Ni12Zn3Ge (Im-3m) was studied in BEEF-vdW (remark: doubtful: it includes the strain energy of another functional's geometry), where its energy of mixing from Ni3Ge and Ni3Zn in the Pm-3m structure equals 1.767 meV/atom.